First-principles data

## Mg6GeO8 [Fm-3m], interstitial H
DD-RSH-CAM results
transition level above valence band (+1/-1): 6.87 eV
transition level below conduction band (+1/-1): 1.40 eV